According to MACE-MPA-0 (machine-learned potential), monoclinic CaScCuSe₃ [P2₁/m, no. 11] (remark: without LO-TO splitting) has a highest Γ-point phonon frequency of 240 cm-1.
At the GGA-PBEsol level, SrMg2Au [Cmcm] (remark: without LO-TO splitting) shows a highest Γ-point phonon frequency of 237 cm-1.
According to PET-OMat-S (machine-learned potential), RhCu5 [C2/m] (remark: without LO-TO splitting) has a highest Γ-point phonon frequency of 246 cm-1.
According to SevenNet-0 (machine-learned potential), trigonal FeCoNi₂ [P-3m1, no. 164] (remark: without LO-TO splitting) has a highest Γ-point phonon frequency of 344 cm-1.
At the PET-OMAD-S (machine-learned potential) level, monoclinic PdAu₂Cu₂Zn₂ [C2/m, no. 12] (remark: without LO-TO splitting) shows a highest Γ-point phonon frequency of 193 cm-1.
According to GGA-PBEsol, hexagonal LaPdGa [P-62m, no. 189] (remark: without LO-TO splitting) has a highest Γ-point phonon frequency of 188 cm-1.
At the PET-OMat-S (machine-learned potential) level, orthorhombic Nb₂Co₃Ag [Ama2, no. 40] (remark: without LO-TO splitting) shows a highest Γ-point phonon frequency of 327 cm-1.
At the PET-MAD-S 1.6 (machine-learned potential) level, tetragonal MgSc₃Ir₂ [P4/mmm, no. 123] (remark: without LO-TO splitting) shows a highest Γ-point phonon frequency of 313 cm-1.